First-principles data

When calcite calcium carbonate (R3̄c) (at 300 K) is calculated with DFT-r2SCAN, the frequency ω at which the normalized cumulative κL reaches 50% is 92 1/cm and the frequency ω at which the normalized cumulative κL reaches 90% is 243 1/cm.

When tetragonal aluminum niobate (I4₁md) (at 300 K) is calculated with DFT-r2SCAN, the frequency ω at which the normalized cumulative κL reaches 50% is 105 1/cm and the frequency ω at which the normalized cumulative κL reaches 90% is 275 1/cm.

We ran DFT-r2SCAN on wesselsite (strontium copper tetrasilicate) (at 300 K) and found that its frequency ω at which the normalized cumulative κL reaches 50% is 97 1/cm.

We ran DFT-r2SCAN on SiO2 (P21/c) (at 300 K) and found that its frequency ω at which the normalized cumulative κL reaches 50% is 115 1/cm and its frequency ω at which the normalized cumulative κL reaches 90% is 449 1/cm.

We ran DFT-r2SCAN on scheelite-type potassium pertechnetate (at 300 K) and found that its frequency ω at which the normalized cumulative κL reaches 50% is 46 1/cm and its frequency ω at which the normalized cumulative κL reaches 90% is 368 1/cm.

We ran DFT-r2SCAN on orthorhombic yttrium metaphosphate (C222₁) (at 300 K) and found that its frequency ω at which the normalized cumulative κL reaches 50% is 70 1/cm and its frequency ω at which the normalized cumulative κL reaches 90% is 270 1/cm.

We ran DFT-r2SCAN on orthorhombic BaB₂S₃O₁₃ (Pnma) (at 300 K) and found that its frequency ω at which the normalized cumulative κL reaches 90% is 416 1/cm.

We ran r2SCAN+U on tavorite-type iron fluorosulfate (C2/c) (at 600 K) and found that its frequency ω at which the normalized cumulative κL reaches 50% is 73 1/cm and its frequency ω at which the normalized cumulative κL reaches 90% is 313 1/cm.

When rhombohedral ordered Ba₁.₅Sr₀.₅ZnWO₆ (R3m) (at 300 K) is calculated with DFT-r2SCAN, the frequency ω at which the normalized cumulative κL reaches 50% is 102 1/cm and the frequency ω at which the normalized cumulative κL reaches 90% is 403 1/cm.

When orthorhombic strontium metaborate (Pbcn) (at 300 K) is calculated with DFT-r2SCAN, the frequency ω at which the normalized cumulative κL reaches 50% is 138 1/cm.

When triclinic Mo₂Si₄O₇(PO₄)₄ (P1̄) (at 300 K) is calculated with r2SCAN+U, the frequency ω at which the normalized cumulative κL reaches 90% is 352 1/cm.

When monoclinic K₂Zn₂Si₈O₁₉ (C2) (at 300 K) is calculated with DFT-r2SCAN, the frequency ω at which the normalized cumulative κL reaches 50% is 77 1/cm.

We ran DFT-r2SCAN on trigonal KNaTeO₃·3H₂O (P31c) (at 300 K) and found that its frequency ω at which the normalized cumulative κL reaches 90% is 116 1/cm.

We ran r2SCAN+U on orthorhombic lithium iron phosphate (Pnma) (at 300 K) and found that its frequency ω at which the normalized cumulative κL reaches 90% is 221 1/cm.

We ran DFT-r2SCAN on cubic Ag₃Ge₅P₆ (I4̄3m) (at 300 K) and found that its frequency ω at which the normalized cumulative κL reaches 50% is 43 1/cm and its frequency ω at which the normalized cumulative κL reaches 90% is 343 1/cm.

When A-site-ordered perovskite SrCu₃Sn₄O₁₂ (at 600 K) is calculated with DFT-r2SCAN, the frequency ω at which the normalized cumulative κL reaches 50% is 69 1/cm.